| crystal | space group | system | theory | remark | E_surf [J/m^2] |
|---|---|---|---|---|---|
| orthorhombic AgPSe | #62 | (100) surface, 18.4 Å thick | GGA-PBEsol | - | 0.23 |
| Co2Pt6Ni | Fmmm | (010) surface, 11.2 Å film | r2SCAN+rVV10 | doubtful: it includes the strain energy of another functional's geometry | 2.11 |
| tetragonal FeCo2Ni | #99 | (110) surface, 3.5 Å thick | GGA-PBEsol | - | 2.82 |
| hexagonal Cu6InSn | #187 | (11-20) surface, 5.4 Å thick | MACE-MPA-0 (machine-learned potential) | - | 0.84 |
| cubic LiCl | #216 | (110) surface, 11.5 Å thick | r2SCAN meta-GGA | - | 0.27 |
| tetragonal BaPtIn3 | #107 | (100) surface, 7.1 Å thick | r2SCAN meta-GGA | - | 0.75 |
| monoclinic CaV2O6 | #15 | (110) surface, 14.0 Å thick | HSE12 | doubtful: it includes the strain energy of another functional's geometry | 0.39 |
| monoclinic W2Ga2Al7 | #12 | (010) surface, 12.2 Å thick | r2SCAN+SOC | - | 1.41 |
| FeNb2O6 | C2/m | (001) surface, 11.9 Å film | GGA-PBEsol | - | 0.98 |
| tetragonal HfNb4N5 | #87 | (100) surface, 3.5 Å thick | GGA-PBEsol | - | 1.87 |
| monoclinic Sr2ZnGeN | #11 | (010) surface, 7.5 Å thick | HSE06 hybrid DFT | doubtful: it includes the strain energy of another functional's geometry | 0.91 |
| orthorhombic VMo3 | #71 | (010) surface, 4.4 Å thick | HSE12s | doubtful: it includes the strain energy of another functional's geometry | 3.26 |